DFT results

HISS gives Al3GaS4Te2 (Cm) a cell volume per atom of 25.6 Å^3/atom.

HSE06 predicts that ordered Mg0.25Hg0.5Zn0.25S (I-42m) has a lattice parameter a of 5.740 Å, a c lattice constant of 11.41 Å, a ρ of 5.469 g/cm³, a mean NN distance of 2.423 Å and an average bond length from S to its 4 closest atoms of 2.483 Å.

PBEsol predicts that Mn2Ge (P63/mmc) (remark: doubtful: two programs disagree under PBEsol) has a min. optical phonon freq. at Γ (imag. as negative) of -54.80 cm-1.

LDA predicts that cesium tin tribromide (I4/mcm) has a cell volume per atom of 35.8 Å^3/atom.

HSE06 gives Ga5B3P8 (R3m) a computed bandgap of 1.50 eV.

LDA gives SnGa5 (Cmmm) a density of states within about 0.2 eV of the Fermi energy of 0.427 states/eV per atom.

r²SCAN predicts that HgNaSbS4 (I-4) (at the lattice parameters of NaHgPS4) has a min. optical phonon freq. at Γ (imag. as negative) of 39.11 cm-1, a mean high-frequency relative permittivity of 4.977, a directionally averaged long-wavelength refractive index of 2.231 and an optical anisotropy Δn (ne − no) of -0.051.

r2SCAN+rVV10 predicts that NiPTe (P3m1) has a cell volume per atom of 18.1 Å^3/atom.

MACE-MPA-0 (machine-learned potential) gives Mo2Ru4RhAl (R-3m) a cell volume per atom of 14.5 Å^3/atom.

HISS predicts that RuMn2Si (F-43m) has a density of states within about 0.2 eV of the Fermi energy of 0.206 states/eV per atom, a near-EF spin polarization of 65.16 % and a max. atomic spin moment ms of 4.188 μ_B.

r2SCAN+D3(BJ) gives ordered PtSe1.5Te0.5 (P3m1) (under 0.5 GPa pressure) a relative change in volume ΔV/V0 of -1.428 %.

AM05 gives CuAl (P6/mmm) (under uniaxial strain of -1.2% in the [1-100] direction) a computed bandgap of 0.00 eV. Measurements on unstrained CuAl (C2/m) find a band gap of 0 eV (metallic, no gap).

r²SCAN predicts that HfNH (F-43m) has a computed lowest direct bandgap of 2.642 eV.

HSE06+BSE predicts that Ba2MgB2O6 (R-3m) has a binding energy of the lowest Q = 0 exciton of 0.646 eV and an index of refraction n at a wavelength of 589 nm accounting for electron-hole attraction of 1.897.

r²SCAN gives ordered Al0.5Ga0.5Te (P4/mmm) (remark: doubtful) a GaTe–AlTe mixing energy (Fm-3m endmembers as reference) of -10.13 meV/atom.

DSH predicts that Al2BAs3 (I-4m2) ((001) in-plane biaxial strain of +1.5%, no out-of-plane cell relaxation) has a computed lowest direct bandgap of 1.543 eV.

DD-r2SCANH predicts that H5NCl2 (Imm2) (at 8 GPa) has a computed lowest direct bandgap of 9.600 eV.

rVV10 gives AlZn2AgO4 (I-42m) (remark: doubtful: it includes the strain energy of another functional's geometry) a formation energy from the elements of -1.78 eV/atom.

PBEsol gives ordered Al2STe1.5Se0.5 (P1) an ε(0) of 9.6.

r2SCAN-L predicts that Ca2TeH2 (I4/mmm) has a hole effective mass (harmonic mean over directions) of 0.564 m_0.

PBEsol gives CsCl-type cobalt monosilicide (under uniaxial strain of +0.5% in the [001] direction) a min. optical phonon freq. at Γ (imag. as negative) of 282.3 cm-1.

PBEsol predicts that V2HfSrO8 (C2/m) has a hole effective mass (harmonic mean over directions) of 2.179 m_0, a polycrystalline shear modulus in the Voigt-Reuss-Hill approximation of 31.14 GPa, a Young's modulus E in the Hill approximation of 78.90 GPa, a νH of 0.267 and a longitudinal wave velocity of the polycrystalline aggregate of 4.664 km s⁻¹.

PBE0+SOC predicts that MgSrS2O8 (R-3) has a computed bandgap of 8.97 eV.

PBEsol gives Ba3FeBi2O9 (P-3m1) (at 3 GPa) a density of states within about 0.4 eV of the Fermi energy of 0.223 states/eV per atom, a near-EF spin polarization of -49.69 % and a max. atomic spin moment ms of 2.639 μ_B.

vdW-DF predicts that ZnPdSr (P-6m2) has a cell volume per atom of 25.8 Å^3/atom.

rev-vdW-DF2 predicts that Ta3ZnB8 (P6/mmm) (remark: doubtful: it includes the strain energy of another functional's geometry) has a formation energy from the elements of -0.42 eV/atom.

HSE06 predicts that chalcopyrite-type ZGP (-1.5% equibiaxial strain in (001)) has a computed lowest direct bandgap of 2.175 eV. As measured, unstrained ZnGeP2 (chalcopyrite, I-42d) has a smallest direct gap of 2.37 eV (298 K).

r2SCAN+SOC gives ordered Hf1.5Zr0.5BiP (P3m1) a density of states within about 0.2 eV of the Fermi energy of 0.221 states/eV per atom.

DD-RSH-CAM gives ordered Cd0.2Zn0.8Te (P3m1) ((0001) in-plane biaxial strain of +2%, no out-of-plane cell relaxation) a computed lowest direct bandgap of 2.083 eV.

PET-MAD-S 1.6 (machine-learned potential) gives AlMo (Cmcm) (remark: without LO-TO splitting) a highest Γ-point phonon frequency of 412 cm-1.

DD-r2SCANH predicts that ordered K0.5Na0.5LiSe (P4mm) (at the lattice parameters of KNaLi2S2) has a computed lowest direct bandgap of 4.420 eV.

SevenNet-l3i5 (machine-learned potential) gives InAgTi2 (P4/mmm) a cell volume per atom of 18.3 Å^3/atom.